compound  symmetry  case  functional  result
CdCN2  R-3m  -  G0W0 with the Bethe-Salpeter equation (from r2SCAN)  calculated optical energy gap from BSE on top of G0W0 3.77 eV; G0W0-BSE energy of the first direct exciton 3.79 eV; calculated exciton binding energy E_b accounted for in the optical band gap 0.37 eV
clinosafflorite (CoAs2)  -  -  r2SCAN+rVV10  net magnetic moment μ 0.00 μ_B/atom
CdAsP  I212121  -  hybrid DFT (HSE06)  calculated smallest valence-to-conduction band separation at the same k-point 1.79 eV; calculated E_g (with SOC) 1.17 eV
orthorhombic CaZnSnS4  #43  neutral V_{Zn}, Zn-rich  DFT (r2SCAN)  ΔE_f 3.59 eV